DFT results

bulk MnCl2 (R-3m), etch reaction MnCl2(s) + SMe2(g) → MnCl2(SMe2)(g) by HSE06-D3(BJ)//r2SCAN+rVV10 (remark: only r2SCAN+rVV10 has a lab check's verdict) → overall reaction energy per removed atom 1.47 eV